Simulation summary

Crystal, Symmetry, Case, Theory, Remark, Total magnetic moment per atom [μ_B/atom]
Ni3Co2Fe, No. 12, "(100) surface, d_slab = 8.0 Å", LDA, -, 1.3
PtNi, No. 187, "(11-20) surface, d_slab = 8.0 Å", vdW-DF-cx, -, 0.5
FeSb2, -, "(010) film, about 10 Å thick, with Sn for the outermost Sb", PBE, -, 0.5
ErP, Fm-3m, "(001) surface, 5.6 Å film", PBEsol, not the ground state, 1.4